Calculated properties

HSE03 predicts that ordered CoNiAs0.5P0.5 (space group Imma, no. 74) (remark: doubtful: the average over energy may be far from the value at the Fermi level itself, and can even change the other way) has an electronic DOS in a window of about ±0.4 eV centered on the Fermi energy of 0.228 states/eV per atom.

HSE06 gives 4H-ZnS (+1.2% strain applied along the [11-20] axis) a calculated E_gap of 3.39 eV. In the lab, unstrained ZnS (4H, P63mc) shows a band gap of 3.85 eV.